DFT results

K2Mg(CO3)2 in R-3m was studied in BSE on r2SCAN, where its linear dichroism in C K-edge XAS equals 26.00 Mb and its redshift of the first carbon K-edge peak from the conduction band onset by the Bethe-Salpeter equation equals 6.0 eV.
Within BSE on r2SCAN, Ca2(CN2)F2 in P-3m1 is found to have a linear dichroism in C K-edge XAS of 20.90 Mb and a redshift of the first carbon K-edge peak from the conduction band onset by the Bethe-Salpeter equation of 3.7 eV.
CF4 phase II was studied in BSE on r2SCAN, where its linear dichroism in C K-edge XAS equals 1.52 Mb and its redshift of the first carbon K-edge peak from the conduction band onset by the Bethe-Salpeter equation equals 6.1 eV.